## LiSiGeAs3 (#9)
DFT-r2SCAN results
average nearest-neighbor distance around Ge (CN = 4): 2.454 Å
average nearest-neighbor distance around Si (CN = 4): 2.368 Å

## HfSnPtSe6 (#146), 2D form, 2-layer
SOGGA results
CBM depth below vacuum: 4.84 eV